Calculated properties

Within r2SCAN, interstitial cobalt diffusion in rhombohedral LaAlO$_{3}$ (path: the lowest for long-range travel, charge 0) (remark: rough, as the host's stress is far from linear; a rival form or path lies close; the supercell may bias an open shell's anisotropy; depends on the cell's size; not checked against measurements) is found to have an E$_{m}$(ΔV/V$_{0}$ = -1.5%, hydrostatic strain) of 1.566 eV and an E$_{m}$(ΔV/V$_{0}$ = +1.5%, hydrostatic strain) of 1.363 eV.
Interstitial silver diffusion in rutile GeO$_{2}$ (path: the lowest for long-range travel along one line, charge +1) was studied in r2SCAN (remark: a rival form or path lies close; not checked against measurements), where its E$_{m}$(ΔV/V$_{0}$ = -1.5%, hydrostatic strain) equals 0.233 eV, its E$_{m}$(ΔV/V$_{0}$ = +1.5%, hydrostatic strain) equals 0.157 eV, its diffusion barrier at -2% equibiaxial strain in the (001) plane equals 0.361 eV, its diffusion barrier at +2% equibiaxial strain in the (001) plane equals 0.148 eV, its minimum hopping barrier among orientations at ε = -1% under uniaxial stress σ ∥ [100] equals 0.183 eV and its minimum hopping barrier among orientations at ε = +1% under uniaxial stress σ ∥ [100] equals 0.158 eV.
Within r2SCAN, Ru migration by the interstitial mechanism in cubic Y2O3 (Ia-3) (path: the lowest for long-range travel, charge +1) (remark: a change of spin could lower the barrier; the supercell may bias an open shell's anisotropy; a doubtful electronic state; not checked against measurements) is found to have an E$_{m}$(ΔV/V$_{0}$ = -1.5%, hydrostatic strain) of 2.381 eV, an E$_{m}$(ΔV/V$_{0}$ = +1.5%, hydrostatic strain) of 2.254 eV, a minimum hopping barrier among orientations at ε = -1% under uniaxial stress σ ∥ [110] of 2.302 eV and a minimum hopping barrier among orientations at ε = +1% under uniaxial stress σ ∥ [110] of 2.294 eV.
Within r2SCAN, Co migration by the interstitial mechanism in Si2N2O (Cmc21) (path: the lowest for long-range travel along one line, charge +1) (remark: a rival form or path lies close; the supercell may bias an open shell's anisotropy; a doubtful electronic state; not checked against measurements) is found to have an E$_{m}$(ΔV/V$_{0}$ = -1.5%, hydrostatic strain) of 0.405 eV, an E$_{m}$(ΔV/V$_{0}$ = +1.5%, hydrostatic strain) of 0.232 eV, a diffusion barrier at +2% equibiaxial strain in the (001) plane of 0.144 eV, a diffusion barrier under uniaxial [100] loading, strain -1% of 0.314 eV and a diffusion barrier under uniaxial [100] loading, strain +1% of 0.291 eV.
Interstitial platinum diffusion in sapphire (Al$_{2}$O$_{3}$) (path: the lowest for long-range travel, charge +2) was studied in r2SCAN (remark: a change of spin could lower the barrier; a rival form or path lies close; the supercell may bias an open shell's anisotropy; not checked against measurements), where its E$_{m}$(ΔV/V$_{0}$ = -1.5%, hydrostatic strain) equals 2.819 eV, its E$_{m}$(ΔV/V$_{0}$ = +1.5%, hydrostatic strain) equals 2.514 eV, its diffusion barrier at -2% equibiaxial strain in the (001) plane equals 2.522 eV, its diffusion barrier at +2% equibiaxial strain in the (001) plane equals 2.711 eV, its minimum hopping barrier among orientations at ε = -1% under uniaxial stress σ ∥ [100] equals 2.616 eV and its minimum hopping barrier among orientations at ε = +1% under uniaxial stress σ ∥ [100] equals 2.662 eV.
Interstitial iron diffusion in m-ZrO$_{2}$ (path: the lowest for long-range travel along one line, charge +3) was studied in r2SCAN (remark: a change of spin could lower the barrier; a rival form or path lies close; the supercell may bias an open shell's anisotropy; a doubtful electronic state; not checked against measurements), where its E$_{m}$(ΔV/V$_{0}$ = -1.5%, hydrostatic strain) equals 3.304 eV, its E$_{m}$(ΔV/V$_{0}$ = +1.5%, hydrostatic strain) equals 3.041 eV, its diffusion barrier at -2% equibiaxial strain in the (001) plane equals 2.990 eV, its diffusion barrier at +2% equibiaxial strain in the (001) plane equals 3.218 eV, its diffusion barrier under uniaxial [100] loading, strain -1% equals 3.131 eV and its diffusion barrier under uniaxial [100] loading, strain +1% equals 3.204 eV.
Within r2SCAN, Pd migration by the interstitial mechanism in MgO (Fm-3m) (path: the lowest for long-range travel, charge 0) (remark: not checked against measurements) is found to have an E$_{m}$(ΔV/V$_{0}$ = -1.5%, hydrostatic strain) of 0.384 eV, an E$_{m}$(ΔV/V$_{0}$ = +1.5%, hydrostatic strain) of 0.367 eV, a migration energy at -2% biaxial strain in the (001) plane for the most favorable orientation of 0.355 eV, a migration energy at +2% biaxial strain in the (001) plane for the most favorable orientation of 0.560 eV, a minimum hopping barrier among orientations at ε = -1% under uniaxial stress σ ∥ [110] of 0.365 eV and a minimum hopping barrier among orientations at ε = +1% under uniaxial stress σ ∥ [110] of 0.488 eV.
Within PBEsol, diffusion of the Cr$_{\mathrm{Ta}}$-V$_{\mathrm{Ta}}$ complex in bcc Ta (path: the lowest for long-range travel) (remark: this method missed its lab check) is found to have an E$_{m}$(ΔV/V$_{0}$ = -1.5%, hydrostatic strain) of 1.465 eV, an E$_{m}$(ΔV/V$_{0}$ = +1.5%, hydrostatic strain) of 1.368 eV, a migration energy at +2% biaxial strain in the (110) plane for the most favorable orientation of 1.311 eV, a minimum hopping barrier among orientations at ε = -1% under uniaxial stress σ ∥ [100] of 1.423 eV and a minimum hopping barrier among orientations at ε = +1% under uniaxial stress σ ∥ [100] of 1.406 eV.
Within r2SCAN, In migration by the interstitial mechanism in zinc-blende AlAs (F-43m) (path: the lowest for long-range travel, charge +1) (remark: a rival form or path lies close; not checked against measurements) is found to have an E$_{m}$(ΔV/V$_{0}$ = -1.5%, hydrostatic strain) of 0.621 eV, an E$_{m}$(ΔV/V$_{0}$ = +1.5%, hydrostatic strain) of 0.635 eV, a migration energy at -2% biaxial strain in the (001) plane for the most favorable orientation of 0.552 eV, a migration energy at +2% biaxial strain in the (001) plane for the most favorable orientation of 0.611 eV, a minimum hopping barrier among orientations at ε = -1% under uniaxial stress σ ∥ [110] of 0.584 eV and a minimum hopping barrier among orientations at ε = +1% under uniaxial stress σ ∥ [110] of 0.597 eV.
Within RPBE, V migration by the vacancy mechanism in hcp Co (P63/mmc) (path: the lowest for long-range travel, on Co's site, paired with a vacancy of Co) (remark: a rival form or path lies close; this method missed its lab check) is found to have an E$_{m}$(ΔV/V$_{0}$ = -1.5%, hydrostatic strain) of 0.919 eV, an E$_{m}$(ΔV/V$_{0}$ = +1.5%, hydrostatic strain) of 0.844 eV, a diffusion barrier at -2% equibiaxial strain in the (001) plane of 0.930 eV, a diffusion barrier at +2% equibiaxial strain in the (001) plane of 0.810 eV, a minimum hopping barrier among orientations at ε = -1% under uniaxial stress σ ∥ [100] of 0.845 eV and a minimum hopping barrier among orientations at ε = +1% under uniaxial stress σ ∥ [100] of 0.844 eV.
Diffusion of the Ga$_{\mathrm{Ag}}$-V$_{\mathrm{Ag}}$ complex in fcc Ag (path: the lowest for long-range travel) was studied in PBEsol (remark: this method missed its lab check), where its E$_{m}$(ΔV/V$_{0}$ = -1.5%, hydrostatic strain) equals 0.621 eV, its E$_{m}$(ΔV/V$_{0}$ = +1.5%, hydrostatic strain) equals 0.571 eV, its migration energy at -2% biaxial strain in the (111) plane for the most favorable orientation equals 0.593 eV, its migration energy at +2% biaxial strain in the (111) plane for the most favorable orientation equals 0.539 eV, its minimum hopping barrier among orientations at ε = -1% under uniaxial stress σ ∥ [100] equals 0.579 eV and its minimum hopping barrier among orientations at ε = +1% under uniaxial stress σ ∥ [100] equals 0.550 eV.